Calculated properties

r²SCAN+rVV10 with HSE06 band edges gives rhombohedral Ba₃Nb₂O₈(0001) covered by fcc Ag(111) (remark: this method failed a lab check: a barrier's change between two metals on one substrate) a φ_Bn of 3.77 eV and a φ_Bp of 2.42 eV.

r²SCAN+rVV10 with HSE06 band edges predicts that tetragonal SnF₄(001) covered by fcc Ag(100) (remark: this method failed a lab check: a barrier's change between two metals on one substrate) has a φ_Bn of -0.0269 eV and a φ_Bp of 5.57 eV.

r²SCAN+rVV10 with HSE06 band edges gives Ni(001)/tetragonal zirconia-structured ZrO₂(001) a φ_Bn of 1.35 eV. When Ni on ZrO2 (cubic) is measured, the Schottky barrier for electrons is 2.04 eV (single crystal, (001) face, yttria-stabilised, about 0.5 monolayer Al at interface, from gap 5.80 eV minus hole barrier, XPS).

r²SCAN+rVV10 with HSE06 band edges predicts that rhombohedral CdCl₂(0001) covered by fcc Pt(100) (remark: this method failed a lab check: a barrier's change between two metals on one substrate) has a φ_Bn of 0.991 eV and a φ_Bp of 3.87 eV.

r²SCAN+rVV10 with HSE06 band edges gives hexagonal NaO(101̄0) covered by rutile IrO₂(100) (remark: this method failed a lab check: a barrier's change between two metals on one substrate) a φ_Bn of 1.69 eV and a φ_Bp of 2.29 eV.

r²SCAN+rVV10 with HSE06 band edges gives CuZn(110)/AlF₃(011̄2) a φ_Bn of 2.04 eV.

r²SCAN+rVV10 with HSE06 band edges gives Ir(111)/CaTiO₃(100) a φ_Bn of 0.567 eV.

r²SCAN+rVV10 with HSE06 band edges gives monolayer GaSe on 1T-TaS2 (remark: this method failed a lab check: a barrier's change between two contacts, against spectra) a φ_Bn of 1.76 eV and a φ_Bp of 1.23 eV.

r²SCAN+rVV10 with HSE06 band edges predicts that ML WS₂ in contact with Cr(100) (remark: the sheet didn't stay whole; this method failed a lab check: a barrier's change between two contacts, against spectra) has a φ_Bn of 0.922 eV and a φ_Bp of 1.14 eV.

r²SCAN with HSE06 band edges gives Yb3Si5 on GaP(001) (remark: this method failed a lab check: a barrier's change between two contacts on one III–V crystal; this method failed a lab check: a barrier's change between two nitrides or other such compounds on Si or Ge) a φ_Bn of 0.823 eV and a φ_Bp of 1.41 eV.

r²SCAN+rVV10 with HSE06 band edges gives cubic NaCl(100) covered by hexagonal Ru(101̄0) (remark: this method failed a lab check: a barrier's change between two metals on one substrate) a φ_Bn of 2.24 eV and a φ_Bp of 4.44 eV.

r²SCAN+rVV10 with HSE06 band edges predicts that ML MoTe₂ in contact with WSi₂(110) (remark: this method failed a lab check: a barrier's change between two contacts, against spectra) has a φ_Bn of 0.562 eV and a φ_Bp of 0.814 eV.

r²SCAN+rVV10 with HSE06 band edges predicts that I4/mcm FeSn2(110) on R-3 MgPdF6(01-12) (remark: this method failed a lab check: a barrier's change between two metals on one substrate) has a φ_Bn of 1.62 eV and a φ_Bp of 2.62 eV.

r²SCAN+rVV10 with HSE06 band edges gives ML HfS₂ in contact with TiS₂ (remark: this method failed a lab check: a barrier's change between two contacts, against spectra) a φ_Bn of 0.935 eV and a φ_Bp of 1.12 eV.

r²SCAN+rVV10 with HSE06 band edges gives Pm-3m NdCd(110) on P63/mmc BN(0001) (remark: this method failed a lab check: a barrier's change between two metals on one substrate; 4f levels left out) a φ_Bn of 0.997 eV and a φ_Bp of 4.52 eV.

r²SCAN+rVV10 with HSE06 band edges gives cubic SrS(100) covered by cubic TiN(100) (remark: this method failed a lab check: a barrier's change between two metals on one substrate) a φ_Bn of 0.266 eV and a φ_Bp of 3.15 eV.

r²SCAN+rVV10 with HSE06 band edges predicts that V(110)/LiTaO₃(101̄0) has a φ_Bn of 0.832 eV.

r²SCAN+rVV10 with HSE06 band edges gives Fm-3m Ag(111) on F-43m BeS(100), fit 2 (remark: this method failed a lab check: a barrier's change between two metals on one substrate) a φ_Bn of 2.25 eV and a φ_Bp of 1.83 eV.

r²SCAN+rVV10 with HSE06 band edges predicts that orthorhombic KNbO₃(010) covered by β-W(110) (remark: this method failed a lab check: a barrier's change between two metals on one substrate) has a φ_Bn of -0.109 eV and a φ_Bp of 3.40 eV.

r²SCAN+rVV10 with HSE06 band edges gives P6322 Ni3N(10-11) on P42/mnm SnO2(101) (remark: this method failed a lab check: a barrier's change between two metals on one substrate) a φ_Bn of -0.0321 eV and a φ_Bp of 2.88 eV.

r²SCAN+rVV10 with HSE06 band edges predicts that rhombohedral CaSnF₆(112̄0) covered by fcc Cu(100) (remark: this method failed a lab check: a barrier's change between two metals on one substrate) has a φ_Bn of 0.793 eV and a φ_Bp of 7.18 eV.

r²SCAN+rVV10 with HSE06 band edges gives Ni(001) on SrSnO3(001) (orthorhombic perovskite structure) a φ_Bn of 0.428 eV.

r²SCAN+rVV10 with HSE06 band edges gives orthorhombic Ca₂SnO₄(010) covered by hexagonal Zr(0001) (remark: this method failed a lab check: a barrier's change between two metals on one substrate) a φ_Bn of 0.195 eV and a φ_Bp of 4.28 eV.

r²SCAN+rVV10 with HSE06 band edges predicts that tetragonal SnO₂(110) covered by tetragonal Ta₃B₂(100) (remark: this method failed a lab check: a barrier's change between two metals on one substrate) has a φ_Bn of -0.479 eV and a φ_Bp of 3.33 eV.